Calculated properties

amorphous gallium-zinc oxide (2:1 Ga:Zn), Ga atom (bonded to 4 O; 3.80 Å from the defect) at an O vacancy holding two H (charge +2; as one H on metal and a hydroxyl; the missing O was bonded to 2 Ga and 1 Zn; nearest metals Zn at 1.7 Å, Ga at 1.8 Å, Ga at 3.1 Å, Ga at 3.3 Å and Ga at 3.3 Å) by DFT (r2SCAN) (remark: such values missed their lab check; a learned potential made the glass; includes a lasting rearrangement of the glass) => ⁷¹Ga C_Q 16.5 MHz, asymmetry parameter η of the electric field gradient tensor 0.81
a 2-atom Ag cluster on Rh(111), lowest flat-lying form by DFT-PBEsol => smallest Ag-Ag separation within the cluster 2.77 Å, nearest-neighbor distance to a surface Rh atom 2.70 Å, Σq_Bader over the cluster atoms 0.17 e, Hirshfeld net spin population N↑ − N↓ of the cluster 0.0 μB, E_adh, frozen free-cluster reference (positive = bound) 3.96 eV
a-InGaZnO4 (cooling rate 3 K/ps), Zn atom (bonded to 5 O; to 4 O without the defect; 2.54 Å from the defect) at interstitial H (charge +1; as a hydroxyl; nearest metals Ga at 2.4 Å, Zn at 2.5 Å, In at 2.9 Å, Zn at 3.0 Å and Ga at 3.3 Å) by LAK on r²SCAN geometries (remark: such values missed their lab check; a learned potential made the glass) => ⁶⁷Zn quadrupole coupling C_Q (eQV_zz/h) -19.4 MHz
Ru2Al3 in I4/mmm, Nb substituting for Ru (NbRu) by DFT (r2SCAN) => q_Bader(Nb) 0.46 e, Nb site moment, m(Nb) 0 μB, relaxation volume ΔV_rel 8.5 Å3, closest Nb-Ru contact 2.49 Å, closest Nb-Al contact 2.72 Å
o-HfO2 in Pca21, Mg–Sc defect pair (MgHf–ScHf), lowest-energy configuration for each charge state by hybrid DFT (HSE06) (remark: the pair may not be bound; its two charges lie on unlike sites or axes; not checked against measurements) => transition level (-/3-) above Ev 1.71 eV, pressure coefficient of ε(-1/-3) − EV 6 meV/GPa, shift per unit pressure of the (-1/-3) trap depth measured from the conduction band edge, EC − ET 3 meV/GPa
the reaction Ru(PF3)5* → Ru(PF3)4* + PF3* on Ru(0001) precovered with 5.7 NH per nm², 1.59 nm² cell by r²SCAN+rVV10//rev-vdW-DF2 (remark: the same calculation in rev-vdW-DF2 missed its lab check on clean surfaces' barriers; only an estimate, as no saddle converged) => Ea from the adsorbed reactant 1.26 eV, Ea,app (from the gas-phase reactant) 0.45 eV
the reaction dmap* → CH3N(CH3)CH2C(CH3)O* + H* on Al/Ni-terminated NiAl(110) precovered with 6.4 O per nm², 0.94 nm² cell, dmap: 1-dimethylamino-2-propoxide by harmonic transition-state theory on rev-vdW-DF2 (remark: this method missed its lab check on clean surfaces' barriers; the barrier may be too high, as the path starts above the reactants' lowest state; the surface itself rearranges; the search may have missed a lower arrangement of the layer) => log10 of the forward rate coefficient in s⁻¹ at 200 °C 0.4, log10 of the forward rate coefficient in s⁻¹ at 300 °C 2.8, log10 of the forward rate coefficient in s⁻¹ at 400 °C 4.6
dangling bond on an As atom back-bonded to one As, one Ga and one In, near the interface between Al2O3 and In0.5Ga0.5As(001) terminated by As, 1.4 Å into the In0.5Ga0.5As from interface 2, the lower As-terminated (001) face of In0.5Ga0.5As against Al2O3, total charge 0, reaction: among the atoms of As• + H2S, a step that forms As-S by RPBE (remark: one path at one site in one model; a more direct path may be much lower; a doubtful saddle; no saddle lies above both ends; not checked against measurements) => ETS relative to neutral DB + H2S(g) 0.86 eV
atomic N adsorbed on GaN(10-10), with one NH2 on each top Ga and one H on each top N, coverage 1.01 per nm², reacted: N2H2 (with NH2 from the surface, on Ga) by RPBE-D3//r²SCAN+rVV10 (remark: not checked against measurements; other products may be lower) => reactive adsorption energy from the gas (negative if exothermic) -2.77 eV
a-In–Ga–Zn–O with cation ratio In:Ga:Zn = 1:3:2, O atom (bonded to 1 In and 3 Ga; 3.13 Å from the defect) at interstitial H (charge +1; as a hydroxyl; nearest metals Ga at 2.4 Å, Ga at 2.5 Å, Ga at 2.5 Å, Zn at 2.6 Å and In at 3.1 Å) by DFT (r2SCAN) (remark: such values missed their lab check; a learned potential made the glass; the sign means little, as η is near 1) => ¹⁷O quadrupole coupling C_Q (eQV_zz/h) -2.06 MHz, asymmetry parameter η of the electric field gradient tensor 0.90
bare TiN(100), surface Ti atom (bonded to 5 N, and to C of the adsorbate; 0.1 Å above the adsorbate-free surface's top heavy atom) beside intact adsorbed CH3, coverage 0.86 per nm² by r²SCAN ΔSCF on r²SCAN+rVV10 geometries (remark: its lab check passed, but had no case like this; its calibration, in a metal, may not carry over) => Ti 2p3/2 binding energy (referenced to the Fermi level, calibrated to one measured line) 455.14 eV
gaseous HfI4, name: hafnium tetraiodide by G0W0@ωB97X-D3(BJ)//ωB97X-D3(BJ) (remark: not checked against measurements) => vertical ionization energy from occupied level 7 (counted from the HOMO, degenerate levels as one) 21.3 eV
Ir(EtCp)(chd) adsorbed on Ir(100), chd: 1,3-cyclohexadiene by detailed balance with unit sticking on optB88-vdW//rev-vdW-DF2 (remark: the same calculation in rev-vdW-DF2 missed its lab check on binding energies; an adsorbed state has a lower form, perhaps behind a barrier) => base-10 logarithm of the desorption rate constant in s⁻¹ at 200 °C 0.1, base-10 logarithm of the desorption rate constant in s⁻¹ at 300 °C 3.1, base-10 logarithm of the desorption rate constant in s⁻¹ at 400 °C 5.2
Ti2AlC in P63/mmc, one P atom captured by the Ti monovacancy, P coordinated by 5 Ti and 7 Al, one Al displaced from its site onto the Ti sublattice, vacancy formation energy included, P referenced to P2 gas and removed Ti to elemental Ti by PBEsol on rescaled r²SCAN geometries (remark: not checked against measurements) => dissolution energy neglecting zero-point vibrations -0.06 eV, solution energy including r2SCAN zero-point energy -0.05 eV
Ga7AlAs8 in F-43m, Hf substituting for Al (HfAl), alloy with ordered site occupancies by r²SCAN with HSE06 band edges (remark: this method missed its lab check) => upper limit of the stable charge-state range 1 e, q_min (lowest stable charge state) 0.00 e
amorphous gallium-zinc oxide (1:5 Ga:Zn), O atom (neighbours Zn at 1.90 Å (which has 4 O), Zn at 1.96 Å (3 O), Zn at 2.01 Å (4 O); 1.62 Å from the defect) at an O vacancy holding one H (charge 0; as H on metal; the missing O was bonded to 2 Ga and 1 Zn; nearest metals Ga at 1.9 Å, Ga at 2.1 Å, Zn at 2.5 Å, Zn at 2.8 Å and Zn at 2.8 Å) by DFT (r2SCAN) (remark: a learned potential made the glass; it may ionize in a larger cell; this form is never the stable one in HSE06) => atomic s spin population ρs in the PAW sphere 0.005 electrons, p spin population ρp inside the atom's PAW sphere 0.081 electrons
loss of SiH3 from adsorbed SiH3CH3, giving CH3* and SiH3*, on Si-terminated NbSi2(10-12) already carrying 3.9 N(CH3)2 per nm², surface cell area 1.53 nm² by r²SCAN+rVV10//rev-vdW-DF2 (remark: the same calculation in rev-vdW-DF2 missed its lab check on clean surfaces' barriers; the surface itself rearranges; the layer rearranges into a higher form than its reference, and a lower one may exist; the clean surface was searched harder than the layer; it binds differently on the clean surface) => change in transition-state energy from the clean surface, with both energies relative to the gas 1.27 eV
OsAl in Pm-3m, interstitial P atom (P_i), P absorbed from P2 gas into its preferred site, coordinated to 2 Al and 4 Os by DFT (r2SCAN) (remark: not checked against measurements) => dissolution energy neglecting zero-point vibrations 2.74 eV, solution energy E_sol including zero-point energy 2.81 eV
Pd segregated to the coincidence interface between Mo(110) and body-centered cubic Ta(110), area per solute 0.63 nm², surface cell ratio 9:8, relative rotation 19.5°, residual Ta strain 1.1% / 1.1% by RPBE (remark: the same calculation in r2SCAN missed its lab check; an idealized interface, with no sites tried inside the Ta; an atom of the conductor has entered the other material) => Δ(2γ_int) per solute atom in the Rice-Wang model, solute on the Mo fracture surface (negative = embrittling) -1.36 eV
interstitial O2 molecule in a-InGaO with In:Ga = 3:1, Fermi level at the CBM, referenced to gas-phase O2 by HISS (remark: a learned potential made the glass; not checked against measurements, and a related check on crystals missed; without dispersion) => s.d. of the q = 0 defect formation energy (DFE) among sites next to voids 0.24 eV, s.d. of the q = -1 defect formation energy (DFE) among sites next to voids 0.40 eV, s.d. of the q = -2 defect formation energy (DFE) among sites next to voids 0.30 eV
β-Si3N4(0001) surface with 6.0 NH2 and 6.0 NH groups per nm², C atom (in C6H14O3V; bonded to 3 H and C; one of 4 alike) of the adsorbed product of the step N-H* + VO(OiPr)3 → N-VO(OiPr)2* + iPrOH, surface coverage 0.67 nm⁻² by r²SCAN ΔSCF on r²SCAN+rVV10 geometries (remark: not checked against measurements; the product may have lower forms) => core-level C 1s binding-energy shift (relative to C bonded to 3 H and C in gaseous VO(OiPr)3) -1.07 eV, initial-state part of the C 1s shift (relative to C bonded to 3 H and C in gaseous VO(OiPr)3) -0.31 eV, final-state (screening) part of the C 1s shift (relative to C bonded to 3 H and C in gaseous VO(OiPr)3) -0.76 eV
reaction Co(tmeda)Cl2* → Co(CH3N(CH2)CH2CH2N(CH3)CH3)Cl2* + H* on Si-terminated CoSi2(111) precovered with 5.4 CH3 per nm², 1.49 nm² cell, tmeda: tetramethylethylenediamine by rev-vdW-DF2 (remark: this method missed its lab check on clean surfaces' barriers; the surface itself rearranges) => Ea from the adsorbed reactant 1.41 eV, change in transition-state energy from the clean surface, with both energies relative to the gas 0.32 eV
amorphous In-Ga-Zn oxide (In:Ga:Zn = 2:1:1), O atom (neighbours Ga at 1.97 Å (which has 4 O), Ga at 1.99 Å (4 O), Zn at 2.11 Å (4 O), In at 2.30 Å (6 O); 2.21 Å from the defect) at an O vacancy (charge +2; the missing O was bonded to 1 In, 1 Ga and 1 Zn; nearest metals Ga at 2.1 Å, Zn at 2.1 Å, In at 2.3 Å, In at 3.7 Å and In at 3.8 Å) by LAK with a full core hole on r²SCAN geometries (remark: such values missed their lab check; a learned potential made the glass) => O K-edge XAS onset shift vs. the same atom in the defect-free structure 0.26 eV, shift in the center of gravity of the O K-edge absorption relative to the same atom without the defect -0.03 eV
shorted metal-ferroelectric-metal structure of Pca2_1 Hf0.5Zr0.5O2(001) with Mo(110) as top and bottom electrodes, 8 cation planes thick, ordered alloy, bcc Mo strained to fit the film, abrupt single-domain model, polarization counted from cubic fluorite, polarized from bottom to top, with one added O atom in the bottom electrode, one per 79 Å², neutral cell, planes counted from the interface that the polarization points away from by r²SCAN+rVV10 (remark: not checked against measurements) => Bader charge averaged over the cations in cation plane 7 2.66 e, Bader charge averaged over the cations in cation plane 8 2.26 e